{"formula": "monoclinic SnSiO₄", "sg": "P2₁", "case": "under 6 GPa pressure", "xc": "DFT (PBE)", "density [g cm⁻³]": 4.804, "mean nearest-neighbour distance [Å]": 1.772, "shortest bond length from Si to its first coordination sphere [Å]": 1.632, "maximum first-shell bond length around silicon [Å]": 1.705, "relative volume change [%]": -26.96}
{"formula": "tetragonal In₃Pd", "sg": "I4/mmm", "xc": "DFT (PBEsol)", "density [g cm⁻³]": 9.168, "mean nearest-neighbour distance [Å]": 3.061, "a [Å]": 4.329, "unit-cell parameter c [Å]": 8.715, "average Pd-site bond length (12 nearest neighbors) [Å]": 3.068}
{"formula": "orthorhombic Sn₄ZnMgO₁₀", "sg": "Amm2", "xc": "DFT (PBE)", "density [g cm⁻³]": 5.549, "mean nearest-neighbour distance [Å]": 2.037, "a [Å]": 10.37, "unit cell dimension b [Å]": 3.991, "unit-cell parameter c [Å]": 10.48, "average Sn-site bond length (6 nearest neighbors) [Å]": 2.104}
{"formula": "tetragonal SnCuO₂", "sg": "P4/nmm", "xc": "PBE+D3(BJ)", "density [g cm⁻³]": 6.183, "mean nearest-neighbour distance [Å]": 2.024, "a [Å]": 3.828, "unit-cell parameter c [Å]": 7.855, "average Cu-site bond length (4 nearest neighbors) [Å]": 1.954}